unsupported (100) nanosheet comprising 7 cationic layers of t-Hf0.5Zr0.5O2 (P42/nmc), indexed on a 3.6 × 3.6 × 5.2 Å cell, Hf and Zr in alternate planes, bare
functional: PBEsol on r2SCAN+rVV10 geometries
remark: not checked against measurements; it may have no barrier to the lower form; only metastable
γ_surf (mean of both faces): 1.57 J m⁻²

freestanding (010)-oriented ZrO2 thin film 6 cation layers thick, cut from the ferroelectric orthorhombic Pca2_1 phase, polar axis c, at -1.5% biaxial strain, bare
functional: HSE06 on r2SCAN+rVV10 geometries
remark: not checked against measurements; it may have no barrier to the lower form; only metastable
γ_surf (mean of both faces, relative to the equally strained crystal): 1.81 J m⁻²
energy above the unstrained bulk P21/c phase: 570.4 meV per cation
vacuum-level difference ΔE_vac between the two sides (absolute value): 0.00 eV